Calculated properties

r2SCAN-L predicts that hexagonal ZrAuGa (P63mc) has a calculated band gap of 0.00 eV. HSE gives monoclinic ordered GaSi0.25Ge0.75P (Cm) a calculated band gap of 1.38 eV. WC predicts that cubic Ba2SrMoO6 (Fm-3m) has a calculated band gap of 2.10 eV. r2SCAN+SOC gives BaPd2Cu3 (P6/mmm) a calculated band gap of 0.00 eV. LDA gives rhombohedral AsP3 (R3) a calculated band gap of 1.06 eV. r²SCAN predicts that γ′-Ni3Al (Pm-3m) (+1.6% biaxial strain parallel to (001), zero out-of-plane strain) has a calculated band gap of 0.00 eV. In experiments on unstrained Ni3Al (Cu3Au type, Pm-3m), the band gap is 0 eV (a metal, no gap). GGA-PBEsol gives orthorhombic SrCaPt2Ga (Imm2) a calculated band gap of 0.00 eV. r²SCAN gives orthorhombic MnCoPtAu (Pmmm) (remark: not the ground state) a calculated band gap of 0.00 eV. r²SCAN gives orthorhombic NaTe (Pbam) a calculated band gap of 0.38 eV. r2SCAN+rVV10 predicts that Ag2Ni3Zn (P4/mmm) has a calculated band gap of 0.00 eV. r²SCAN predicts that CoSbTe (P213) has a calculated band gap of 0.49 eV. r2SCAN+D3(BJ) predicts that monoclinic C6Br4O6Ru2 (C2/m) has a calculated band gap of 2.59 eV. LDA predicts that PtSnSe (Pca21) has a calculated band gap of 0.15 eV. HSE gives rhombohedral CaScSeS (R3m) a calculated band gap of 0.00 eV. B1WC gives SnClI (C2/m) a calculated band gap of 2.97 eV. DD-RSH-CAM predicts that trigonal ordered Mg0.5Zn0.5S (P3m1) ((0001) in-plane biaxial strain of +2.4%) has a calculated band gap of 4.12 eV. LDA gives cubic Pt7Sb (Fm-3m) a calculated band gap of 0.00 eV. r²SCAN predicts that tetragonal Sr3Y2O6 (I4/mmm) (same cell size and shape as Sr3Sc2O6) has a calculated band gap of 3.57 eV. HSE gives tetragonal ordered YSc0.5In0.5N2 (P4/mmm) (-1.5% biaxial strain parallel to (001), zero out-of-plane strain) a calculated band gap of 0.96 eV. GW (G0W0 from r2SCAN) predicts that orthorhombic K2PdSe2 (Immm) has a calculated band gap of 2.09 eV. r2SCAN+D3(BJ) gives orthorhombic CaAuAgGe2 (F222) a calculated band gap of 0.00 eV. TASK gives orthorhombic ordered Ga0.5Al0.5N (Pmc21) ((001) in-plane biaxial strain of -1%) a calculated band gap of 4.46 eV. GGA-PBEsol predicts that orthorhombic NbNi3 (Pmmn) ((010) in-plane biaxial strain of +1.6%) has a calculated band gap of 0.00 eV. GGA-PBEsol predicts that monoclinic VP4 (C2/c) has a calculated band gap of 0.00 eV.